[r²SCAN+rVV10//rev-vdW-DF2] reaction Ni(EtCp)2(g) + 5 CH3CH(CH3)OH(g) → Ni(s) + 5 CH3C(CH3)O(g) + 7 C2H4(g) (remark: this method missed its lab check, putting depositions too far uphill): electronic reaction energy ΔEr = 5.97 eV, ΔrG at 200 °C, pi = 1 bar for every gas = 0.19 eV, ΔrG at 300 °C, pi = 1 bar for every gas = -0.86 eV, ΔrG at 400 °C, pi = 1 bar for every gas = -1.90 eV
[optB88-vdW//rev-vdW-DF2] reaction TiF4(g) + 7/3 (CH3)2NNH2(g) → TiN(s) + 7/3 CH3NCH2(g) + 1/6 N2(g) + NH3(g) + 4 HF(g) (remark: this method missed its lab check, putting depositions too far uphill): electronic reaction energy ΔEr = 2.38 eV, ΔrG at 200 °C, pi = 1 bar for every gas = -0.84 eV, ΔrG at 300 °C, pi = 1 bar for every gas = -1.43 eV, ΔrG at 400 °C, pi = 1 bar for every gas = -2.02 eV
[rev-vdW-DF2] the reaction Cu(P(CH3)3)Cp(g) + 1/2 N2H4(g) → Cu(s) + CpH(g) + P(CH3)3(g) + 1/2 NHNH(g) (remark: this method missed its lab check, putting depositions too far uphill): electronic reaction energy ΔEr = 0.32 eV, ΔrG at 200 °C, pi = 1 bar for every gas = -0.43 eV, ΔrG at 300 °C, pi = 1 bar for every gas = -0.56 eV, ΔrG at 400 °C, pi = 1 bar for every gas = -0.69 eV
[optB88-vdW//rev-vdW-DF2] reaction 3 AlH3(N(CH3)3)(g) + IrF6(g) → Ir(s) + 3 AlHF2(g) + 3 N(CH3)3(g) + 3 H2(g) (remark: this method missed its lab check, putting depositions too far uphill): electronic reaction energy ΔEr = -12.39 eV, ΔrG at 200 °C, pi = 1 bar for every gas = -16.06 eV, ΔrG at 300 °C, pi = 1 bar for every gas = -16.77 eV, ΔrG at 400 °C, pi = 1 bar for every gas = -17.47 eV
[optB88-vdW//rev-vdW-DF2] reaction MoOCl4(g) + 4/3 NH3(g) → Mo(s) + 1/6 N2(g) + NO(g) + 4 HCl(g) (remark: this method missed its lab check, putting depositions too far uphill): electronic reaction energy ΔEr = 5.51 eV, ΔrG at 200 °C, pi = 1 bar for every gas = 3.25 eV, ΔrG at 300 °C, pi = 1 bar for every gas = 2.87 eV, ΔrG at 400 °C, pi = 1 bar for every gas = 2.49 eV
[RPBE//rev-vdW-DF2] the reaction 2 Ni(acac)2(g) + 7 Al(CH3)3(g) → Ni2Al3(s) + 4 Al(acac)(CH3)2(g) + 13/4 C2H4(g) + 13/2 CH4(g), acac: acetylacetonate (remark: this method missed its lab check, putting depositions too far uphill): electronic reaction energy ΔEr = -12.38 eV, ΔrG at 200 °C, pi = 1 bar for every gas = -13.69 eV, ΔrG at 300 °C, pi = 1 bar for every gas = -13.99 eV, ΔrG at 400 °C, pi = 1 bar for every gas = -14.27 eV
[RPBE//rev-vdW-DF2] reaction Ni(Me-amd)2(g) + 4 SiH3Cl(g) → NiSi2(s) + 2 CH3NC(CH3)NCH2(g) + 2 SiCl2(g) + 7 H2(g), Me-amd: N,N'-dimethylacetamidinate (remark: this method missed its lab check, putting depositions too far uphill): electronic reaction energy ΔEr = 3.08 eV, ΔrG at 200 °C, pi = 1 bar for every gas = -1.08 eV, ΔrG at 300 °C, pi = 1 bar for every gas = -1.81 eV, ΔrG at 400 °C, pi = 1 bar for every gas = -2.56 eV
[RPBE//rev-vdW-DF2] the reaction Ti(C6H6)2(g) → TiC(s) + 8 C(s) + 3 CH4(g) (remark: this method missed its lab check, putting depositions too far uphill): electronic reaction energy ΔEr = -4.52 eV, ΔrG at 200 °C, pi = 1 bar for every gas = -5.66 eV, ΔrG at 300 °C, pi = 1 bar for every gas = -5.88 eV, ΔrG at 400 °C, pi = 1 bar for every gas = -6.07 eV
[RPBE//rev-vdW-DF2] the reaction 1/2 [CoCl2]2(g) + 5/2 SiH4(g) → CoSi2(s) + 1/2 SiCl4(g) + 5 H2(g) (remark: this method missed its lab check, putting depositions too far uphill): electronic reaction energy ΔEr = -3.03 eV, ΔrG at 200 °C, pi = 1 bar for every gas = -4.09 eV, ΔrG at 300 °C, pi = 1 bar for every gas = -4.28 eV, ΔrG at 400 °C, pi = 1 bar for every gas = -4.49 eV
[RPBE//rev-vdW-DF2] reaction HfI4(g) + 5 SiHCl3(g) → HfSi(s) + 4 SiCl3I(g) + H2(g) + 3 HCl(g) (remark: this method missed its lab check, putting depositions too far uphill): electronic reaction energy ΔEr = 3.65 eV, ΔrG at 200 °C, pi = 1 bar for every gas = 2.56 eV, ΔrG at 300 °C, pi = 1 bar for every gas = 2.35 eV, ΔrG at 400 °C, pi = 1 bar for every gas = 2.15 eV
[optB88-vdW//rev-vdW-DF2] reaction Ni2Al3(s) + Ni(CH2CHCH2)Cp(g) → 3 NiAl(s) + 11/2 C(s) + 5/2 CH4(g) (remark: this method missed its lab check, putting depositions too far uphill): electronic reaction energy ΔEr = -5.21 eV, ΔrG at 200 °C, pi = 1 bar for every gas = -6.00 eV, ΔrG at 300 °C, pi = 1 bar for every gas = -6.15 eV, ΔrG at 400 °C, pi = 1 bar for every gas = -6.29 eV
[r²SCAN+rVV10//rev-vdW-DF2] overall reaction 5 Ti[CH3CH(CH3)O]4(g) + 12 SiHCl3(g) → Ti5Si3(s) + 9 SiCl4(g) + 20 CH3C(CH3)O(g) + 16 H2(g) (remark: this method missed its lab check, putting depositions too far uphill): electronic reaction energy ΔEr = 32.59 eV, ΔrG at 200 °C, pi = 1 bar for every gas = 9.45 eV, ΔrG at 300 °C, pi = 1 bar for every gas = 5.41 eV, ΔrG at 400 °C, pi = 1 bar for every gas = 1.37 eV
[optB88-vdW//rev-vdW-DF2] reaction WH2Cp2(g) + 10 O2(g) → W(s) + 10 CO2(g) + 6 H2(g) (remark: this method missed its lab check, putting depositions too far uphill): electronic reaction energy ΔEr = -41.13 eV, ΔrG at 200 °C, pi = 1 bar for every gas = -44.38 eV, ΔrG at 300 °C, pi = 1 bar for every gas = -44.94 eV, ΔrG at 400 °C, pi = 1 bar for every gas = -45.51 eV
[optB88-vdW//rev-vdW-DF2] reaction 3 Hf(N(CH3)2)3Cp(g) + 3 N2H4(g) → Hf3N4(s) + 3 CpH(g) + 9/2 C2H4(g) + 9 HCN(g) + 15 H2(g) + 2 NH3(g) (remark: this method missed its lab check, putting depositions too far uphill): electronic reaction energy ΔEr = 15.12 eV, ΔrG at 200 °C, pi = 1 bar for every gas = -7.35 eV, ΔrG at 300 °C, pi = 1 bar for every gas = -11.11 eV, ΔrG at 400 °C, pi = 1 bar for every gas = -14.89 eV
[RPBE//rev-vdW-DF2] reaction Co(iPr-amd)2(g) + 12 Zn(C2H5)2(g) → Co(s) + 12 Zn(g) + 30 C2H4(g) + 4 HCN(g) + 15 H2(g), iPr-amd: N,N'-diisopropylacetamidinate (remark: this method missed its lab check, putting depositions too far uphill): electronic reaction energy ΔEr = 30.62 eV, ΔrG at 200 °C, pi = 1 bar for every gas = -4.56 eV, ΔrG at 300 °C, pi = 1 bar for every gas = -10.87 eV, ΔrG at 400 °C, pi = 1 bar for every gas = -17.16 eV
[optB88-vdW//rev-vdW-DF2] reaction Rh(MeCp)(chd)(g) + 12 HCOOH(g) → Rh(s) + 24 CO(g) + 39/2 H2(g), chd: 1,3-cyclohexadiene (remark: this method missed its lab check, putting depositions too far uphill): electronic reaction energy ΔEr = 27.19 eV, ΔrG at 200 °C, pi = 1 bar for every gas = 1.83 eV, ΔrG at 300 °C, pi = 1 bar for every gas = -2.40 eV, ΔrG at 400 °C, pi = 1 bar for every gas = -6.65 eV